Computed values

We ran r2SCAN on barium calcium carbonate (C2/c, #15) and found that its electron DOS effective mass is 3.9 m_e, its NC (300 K) is 1.9e+20 per cm³, its energy separation to the next conduction band is 0.19 eV, its hole eff. mass is 2.8 m_e, its effective hole mass for density of states calculations is 3.6 m_e and its effective density of states at the valence band edge at room temperature is 1.7e+20 per cm³. When Li3AgU2Te6 (C2/m) is calculated with r2SCAN+rVV10, the electron DOS effective mass is 4.5 m_e, the NC (300 K) is 2.4e+20 per cm³, the spacing of the two lowest conduction bands in the spin channel of the CBM is 0.00 eV, the hole eff. mass is 4.4 m_e, the effective hole mass for density of states calculations is 6.1 m_e and the effective density of states at the valence band edge at room temperature is 3.8e+20 per cm³. When RbNaRu2O8 (P2/c, #13) is calculated with r2SCAN, the electron DOS effective mass is 5.4 m_e, the NC (300 K) is 3.2e+20 per cm³, the spacing of the two lowest conduction bands in the spin channel of the CBM is 0.00 eV, the hole eff. mass is 15 m_e, the effective hole mass for density of states calculations is 13 m_e and the effective density of states at the valence band edge at room temperature is 1.2e+21 per cm³. When MgZn2S3 (Cmc21, #36) is calculated with r2SCAN, the electron DOS effective mass is 0.23 m_e, the NC (300 K) is 2.8e+18 per cm³, the energy separation to the next conduction band is 0.84 eV, the hole eff. mass is 1.4 m_e, the effective hole mass for density of states calculations is 2.2 m_e and the effective density of states at the valence band edge at room temperature is 8.2e+19 per cm³. We ran r2SCAN on Cs2ThMo3O12 (Pnnm, #58) and found that its electron DOS effective mass is 12 m_e, its NC (300 K) is 1.1e+21 per cm³, its energy separation to the next conduction band is 0.00 eV, its hole eff. mass is 34 m_e, its effective hole mass for density of states calculations is 15 m_e and its effective density of states at the valence band edge at room temperature is 1.5e+21 per cm³. We ran r2SCAN on TlPaGeO5 (C2/c, #15) and found that its electron DOS effective mass is 25 m_e, its NC (300 K) is 3.2e+21 per cm³, its energy separation to the next conduction band is 0.00 eV, its hole eff. mass is 1.7 m_e, its effective hole mass for density of states calculations is 1.8 m_e and its effective density of states at the valence band edge at room temperature is 6.1e+19 per cm³. When TlSrSeBr (R3m, #160) is calculated with r2SCAN+rVV10, the electron DOS effective mass is 0.40 m_e, the NC (300 K) is 6.3e+18 per cm³, the energy separation to the next conduction band is 1.97 eV, the hole eff. mass is 0.85 m_e, the effective hole mass for density of states calculations is 0.94 m_e and the effective density of states at the valence band edge at room temperature is 2.3e+19 per cm³. We ran r2SCAN on ZrZnPN (R-3m, #166) and found that its electron DOS effective mass is 2.5 m_e, its NC (300 K) is 9.8e+19 per cm³, its energy separation to the next conduction band is 0.96 eV, its hole eff. mass is 0.36 m_e, its effective hole mass for density of states calculations is 0.77 m_e and its effective density of states at the valence band edge at room temperature is 1.7e+19 per cm³. When Na2Cu2TeO6 (C2/m) is calculated with r2SCAN, the electron DOS effective mass is 20 m_e, the NC (300 K) is 2.3e+21 per cm³, the spacing of the two lowest conduction bands in the spin channel of the CBM is 0.05 eV, the hole eff. mass is 5.6 m_e, the effective hole mass for density of states calculations is 13 m_e and the effective density of states at the valence band edge at room temperature is 1.2e+21 per cm³. We ran r2SCAN+rVV10 on C18H14Cl2N2Zn (P-1, #2) and found that its electron DOS effective mass is 7.3 m_e, its NC (300 K) is 4.9e+20 per cm³, its energy separation to the next conduction band is 0.00 eV, its hole eff. mass is 10 m_e, its effective hole mass for density of states calculations is 8.7 m_e and its effective density of states at the valence band edge at room temperature is 6.4e+20 per cm³. We ran r2SCAN+U on Cu2Ti3Sb(PO4)6 (R3, #146) and found that its electron DOS effective mass is 14 m_e, its NC (300 K) is 1.4e+21 per cm³, its spacing of the two lowest conduction bands in the spin channel of the CBM is 0.07 eV, its E_CBM(opposite spin) − E_CBM is 0.12 eV, its effective hole mass for density of states calculations is 32 m_e and its effective density of states at the valence band edge at room temperature is 4.6e+21 per cm³. When CaW2O6 (C2/m, #12) is calculated with r2SCAN+U, the electron DOS effective mass is 3.7 m_e, the NC (300 K) is 1.8e+20 per cm³, the spacing of the two lowest conduction bands in the spin channel of the CBM is 0.39 eV, the E_CBM(opposite spin) − E_CBM is 0.64 eV, the hole eff. mass is 5.1 m_e and the effective hole mass for density of states calculations is 6.8 m_e. We ran r2SCAN+rVV10 on Ba2Mg2Sb2O (P63/mmc) and found that its electron DOS effective mass is 0.88 m_e, its NC (300 K) is 2.1e+19 per cm³, its energy separation to the next conduction band is 0.13 eV, its hole eff. mass is 0.56 m_e, its effective hole mass for density of states calculations is 0.93 m_e and its effective density of states at the valence band edge at room temperature is 2.3e+19 per cm³. When tungsten dioxide (Fm-3m, #225) is calculated with r2SCAN+U, the electron DOS effective mass is 1.5 m_e, the NC (300 K) is 4.8e+19 per cm³, the spacing of the two lowest conduction bands in the spin channel of the CBM is 0.00 eV, the E_CBM(opposite spin) − E_CBM is 0.34 eV, the hole eff. mass is 1.0 m_e and the effective hole mass for density of states calculations is 2.8 m_e. We ran r2SCAN on Ba4InIrO8 (Cmmm, #65) and found that its electron DOS effective mass is 15 m_e, its NC (300 K) is 1.4e+21 per cm³, its spacing of the two lowest conduction bands in the spin channel of the CBM is 0.00 eV, its hole eff. mass is 5.1 m_e, its effective hole mass for density of states calculations is 6.5 m_e and its effective density of states at the valence band edge at room temperature is 4.2e+20 per cm³. When Cs4GaBr7 (C2, #5) is calculated with r2SCAN+rVV10, the electron DOS effective mass is 1.4 m_e, the NC (300 K) is 4e+19 per cm³, the energy separation to the next conduction band is 1.77 eV, the hole eff. mass is 30 m_e, the effective hole mass for density of states calculations is 16 m_e and the effective density of states at the valence band edge at room temperature is 1.5e+21 per cm³. When Cs2Cu2F7 (C2/m) is calculated with r2SCAN, the electron DOS effective mass is 21 m_e, the NC (300 K) is 2.4e+21 per cm³, the spacing of the two lowest conduction bands in the spin channel of the CBM is 0.52 eV, the hole eff. mass is 9.6 m_e, the effective hole mass for density of states calculations is 12 m_e and the effective density of states at the valence band edge at room temperature is 1.1e+21 per cm³. When Gd2GeAt2 (R-3m) is calculated with r2SCAN+rVV10, the electron DOS effective mass is 1.9 m_e, the NC (300 K) is 6.5e+19 per cm³, the spacing of the two lowest conduction bands in the spin channel of the CBM is 0.00 eV, the hole eff. mass is 0.99 m_e, the effective hole mass for density of states calculations is 1.6 m_e and the effective density of states at the valence band edge at room temperature is 5.1e+19 per cm³. When Au(NO2)(NO3)4 (P21/c) is calculated with r2SCAN+rVV10, the electron DOS effective mass is 16 m_e, the NC (300 K) is 1.7e+21 per cm³, the energy separation to the next conduction band is 0.00 eV, the hole eff. mass is 27 m_e, the effective hole mass for density of states calculations is 17 m_e and the effective density of states at the valence band edge at room temperature is 1.8e+21 per cm³. When LiUBr5 (C2/c) is calculated with r2SCAN+U, the electron DOS effective mass is 18 m_e, the NC (300 K) is 2e+21 per cm³, the spacing of the two lowest conduction bands in the spin channel of the CBM is 0.00 eV, the E_CBM(opposite spin) − E_CBM is 1.03 eV, the hole eff. mass is 5.8 m_e and the effective hole mass for density of states calculations is 4.0 m_e. When V2P2O7 (C2/m) is calculated with r2SCAN+U, the electron DOS effective mass is 0.60 m_e, the NC (300 K) is 1.2e+19 per cm³, the spacing of the two lowest conduction bands in the spin channel of the CBM is 0.28 eV, the hole eff. mass is 26 m_e, the effective hole mass for density of states calculations is 25 m_e and the effective density of states at the valence band edge at room temperature is 3.1e+21 per cm³. We ran r2SCAN+U on Rb2USCl5 (I4mm) and found that its electron DOS effective mass is 13 m_e, its NC (300 K) is 1.1e+21 per cm³, its spacing of the two lowest conduction bands in the spin channel of the CBM is 0.00 eV, its hole eff. mass is 4.3 m_e, its effective hole mass for density of states calculations is 6.0 m_e and its effective density of states at the valence band edge at room temperature is 3.7e+20 per cm³. We ran r2SCAN+rVV10 on Fr2AgAs (Cmcm, #63) and found that its electron DOS effective mass is 0.30 m_e, its NC (300 K) is 4.2e+18 per cm³, its energy separation to the next conduction band is 0.13 eV, its hole eff. mass is 1.2 m_e, its effective hole mass for density of states calculations is 1.2 m_e and its effective density of states at the valence band edge at room temperature is 3.3e+19 per cm³. When CaMgTe2 (Pmmn, #59) is calculated with r2SCAN+rVV10, the electron DOS effective mass is 0.74 m_e, the NC (300 K) is 1.6e+19 per cm³, the energy separation to the next conduction band is 0.00 eV, the hole eff. mass is 0.58 m_e, the effective hole mass for density of states calculations is 0.59 m_e and the effective density of states at the valence band edge at room temperature is 1.1e+19 per cm³.